Computed values

Formula & Symmetry & System & Theory & Remark & Result \\
\hline
CsAlSeTe & Fmmm & - & PBEsol & - & formation enthalpy -1.0 eV/atom \\
Cs$_{2}$PbGeO$_{4}$ & C2 & - & r2SCAN & doubtful & direction-averaged hole mass m$_{h}$ (harmonic mean) 4.052 m₀ \\
CsGeBrI$_{2}$ & Cm & - & GW (G₀W₀@PBE) & - & computed minimum direct energy gap 1.318 eV \\
GaAl$_{2}$P$_{2}$As & Imm2 & strained +3% in shear between [001] and [100] & GFN1-xTB (tight binding) & without LO-TO splitting & highest Γ-point phonon frequency 399 cm-1 \\